Simulation summary

When a (010)-oriented In2Au2Sn surface [P21/m] (7.1 Å film) is calculated with r2SCAN+SOC, the work function is 4.44 eV.

When a (100)-oriented BaZn2AsSb surface [P4/nmm] (9.7 Å film) is calculated with optB88-vdW (remark: doubtful: it includes the strain energy of another functional's geometry), the surface energy is 0.57 J/m².

When a neutral Br self-interstitial in TlGeSbBr6 [P312] (27-atom cell) is calculated with r2SCAN, the largest shift of a host atom is 0.558 Å.

When a (010)-oriented SrMg5In2 surface [Immm] (4.3 Å film) is calculated with TM (remark: doubtful: it includes the strain energy of another functional's geometry), the surface energy is 0.79 J/m².